Simulation summary

Crystal  Symmetry  Functional  Remark  Result
MgGa2  R32  r2SCAN  doubtful  ab-plane unscreened plasma frequency 9.168 eV; basal-plane ρλ 8.031 10⁻¹⁶ Ω m²
Zr4Cu  I4/mmm  PBEsol  doubtful  ab-plane unscreened plasma frequency 3.839 eV